Calculated properties

the cleavage of CH$_3$CH(CH$_3$)OH* into CH$_3$C(CH$_3$)OH* and H* on the (111) face of iridium predosed with 2.5 Me-amd per square nanometre (1.61 nm² cell, Me-amd: N,N'-dimethylacetamidinate) was studied in rev-vdW-DF2 (remark: this method missed its lab check on clean surfaces' barriers), where its forward barrier E$_a$,fwd, referenced to the adsorbed reactant equals 0.99 eV.

Within rev-vdW-DF2, the reaction Ru(cymene)(chd)* → Ru(chd)* + cymene* on Ru(0001) precovered with 5.0 H per nm² (1.59 nm² cell, chd: 1,3-cyclohexadiene, cymene: p-cymene) (remark: this method missed its lab check on clean surfaces' barriers; the search may have missed a lower arrangement of the layer; DFT didn't follow the whole path) is found to have a forward barrier E$_a$,fwd, referenced to the adsorbed reactant of 1.05 eV.

Within rev-vdW-DF2, *RhCl(CO)$_2$ → *Rh(CO)$_2$ + *Cl on Rh(211) predosed with oxygen to 7.5 atoms nm⁻² (lateral cell area: 1.07 nm²) (remark: this method missed its lab check on clean surfaces' barriers; the layer rearranges into a higher form than its reference, and a lower one may exist; the barrier may be too high, as the path starts above the reactants' lowest state) is found to have a forward barrier E$_a$,fwd, referenced to the adsorbed reactant of 0.32 eV.